Simulation summary

Pd$_7$Pt$_7$Li$_2$ (No. 8), +0.8% biaxial strain in the (010) plane / PBE / volume 15.1 Å³/atom